Task: estimate the DFT-r2SCAN result for Ga2Zn2CuV (space group P4/mmm, #123).
Answer: shear modulus 64 GPa and Young's modulus (Y) 165 GPa

Task: estimate the DFT-PBEsol result for CoBa3N3 (space group P63/m, #176).
Answer: formation energy -0.56 eV atom⁻¹

Q: What does DFT-r2SCAN give for Pb7Co14Zr13Te6 (space group R3, #146)?
A: The max. atomic moment is 1.65 Bohr magnetons, the magnetization is 0.00 T and the energy by which FM order is favored over the best competing order is -3 meV per magnetic atom.

Q: What does DFT-r2SCAN give for CdCuSi3As5 (space group P1, #1)?
A: The ρ is 4.82 g/cm3, the formation energy with respect to competing phases is 19 meV/atom and the E_coh per atom is 3.46 eV atom⁻¹.

Task: estimate the DFT-PBE result for IrSr2H5 (space group I4mm, #107).
Answer: formation energy -0.59 eV atom⁻¹

Q: What does DFT-HSE06 give for GaSiSe (space group R-3m, #166)?
A: The theoretical minimum direct band gap is 1.93 eV.

Task: estimate the r2SCAN+rVV10 result for Au2RbBr7 (space group C2, #5).
Answer: theoretical minimum direct band gap 1.36 eV

Task: estimate the DFT-r2SCAN result for Zn3CdPt2 (space group Cmmm, #65).
Answer: shear modulus 42 GPa and Young's modulus (Y) 113 GPa

Q: What does DFT-r2SCAN give for baddeleyite titanium(IV) oxide?
A: The theoretical minimum direct band gap is 2.77 eV.
Experimentally, TiO2 (anatase, I41/amd) has a smallest direct gap of 3.5 eV.

Q: What does DFT-PBE give for BiAuCa2 (space group Fm-3m, #225)?
A: The total magnetic moment per atom is 0.00 μB/atom.

Task: estimate the DFT-PBE result for FeScB4 (space group Cmmm, #65) (spin-unpolarized).
Answer: formation energy -0.67 eV atom⁻¹

Q: What does r2SCAN+rVV10 give for InCdKSb2 (space group I-4m2, #119)?
A: The ρ is 5.27 g/cm3, the formation energy with respect to competing phases is 57 meV/atom, the E_coh per atom is 2.43 eV atom⁻¹ and the Fermi-level density of states is 0.14 per eV per atom.

Task: estimate the DFT-r2SCAN result for YCs3Br6 (space group P21/c, #14).
Answer: ρ 3.63 g/cm3, formation energy with respect to competing phases 24 meV/atom and E_coh per atom 3.55 eV atom⁻¹

Q: What does DFT-PBE give for double perovskite La2LiSbO6?
A: The formation energy is -2.60 eV atom⁻¹.

Task: estimate the DFT-r2SCAN result for CeRu2B2C (space group I4/mmm) (no spin).
Answer: mean atomic volume 12.6 Å3/atom

Q: What does DFT-HSE06 give for MgMoN2 (space group P63/mmc)?
A: The theoretical minimum direct band gap is 2.38 eV.

Q: What does DFT-HSE06 give for BiAcBa2O6 (space group Pc, #7)?
A: The theoretical band-gap energy is 3.60 eV.

Task: estimate the DFT-r2SCAN result for Lu3NS3 (space group P63/m, #176).
Answer: total magnetic moment per atom 0.00 μB/atom

Q: What does DFT-r2SCAN give for CaBe2N2 (space group I4/mcm)?
A: The formation energy is -1.27 eV atom⁻¹.

Q: What does r2SCAN+D4 give for nitrogen(IV) oxide (space group P-1, #2)?
A: The formation energy is -0.13 eV atom⁻¹.

Task: estimate the r2SCAN+rVV10 result for bromine(III) fluoride (space group Cmc21, #36).
Answer: total magnetic moment per atom 0.00 μB/atom

Task: estimate the an optimally tuned hybrid with spin-orbit coupling result for ZrTlF5 (space group P21/c, #14).
Answer: theoretical band-gap energy 7.80 eV

Q: What does HSEsol give for SrAuF (space group P4/nmm)?
A: The mean atomic volume is 20.1 Å3/atom.

Task: estimate the DFT-PBE result for CrMnLiF6 (space group Immm, #71).
Answer: total magnetic moment per atom 0.89 μB/atom
In the lab, CrMnLiF6 (phase not stated) shows a saturation moment per atom of 0.456 μB (4.2 K).